Compound, Symmetry, experimental value, Theory, Bulk modulus [GPa]
B2 RuHf, "Pm-3m, no. 221", -, PBE, 202
TiZr3S4Se4, "P3m1, no. 156", -, PET-MAD-S 1.6+D3(BJ) (machine-learned potential), 36
9R-zinc sulfide, -, "ZnS (zincblende, F-43m): bulk modulus 76 GPa", Stillinger-Weber (force field), 80
MoW5N6, "P3m1, no. 156", -, PET-OMAD-S (machine-learned potential), 293